Computed values

| Crystal | Space group | Functional | net spin moment [μ_B/atom] |
|---|---|---|---|
| LiMgPtCd | F-43m | r2SCAN+rVV10 | 0.0 |
| Ca2MoRe2O12 | C2/c | r2SCAN meta-GGA | 0.0 |